Calculated properties

HfZrO4 in #5; PBE (remark: doubtful: it includes the strain energy of another functional's geometry); energy relative to the ordered P-4m2 structure: -0.999 meV per atom